Calculated properties

When a defect pair of a Ti atom occupying a Hf lattice site and a H interstitial in HfSiO₄ (space group I4₁/amd) (q = 0, S = 1/2, approximately C1 symmetry) is calculated with DD-PBE0 on HSE06 geometries, the summed spin population Σρ(H) is 0.01 electrons, the summed spin population Σρ(Hf) is 0.00 electrons, the summed spin population Σρ(O) is 0.07 electrons, the summed spin population Σρ(Si) is 0.01 electrons and the summed spin population Σρ(Ti) is 0.92 electrons. We ran r2SCAN on HSE06 geometries on a defect pair of a Ti atom occupying a Hf lattice site and a H interstitial in polar orthorhombic HfO₂ (space group Pca2₁) (q = 0, S = 1/2, approximately C1 symmetry) (remark: the electron may be partly the host's own) and found that its summed spin population Σρ(H) is 0.01 electrons, its summed spin population Σρ(Hf) is 0.02 electrons, its summed spin population Σρ(O) is 0.07 electrons and its summed spin population Σρ(Ti) is 0.89 electrons.